Computed values

With optB88-vdW, we obtain for HgZn2CdTe4 [No. 6] (remark: doubtful: it includes the strain energy of another functional's geometry) a mixing energy relative to HgZn3Te4 and HgCd3Te4 in the Pmm2 structure of 2.977 meV/atom.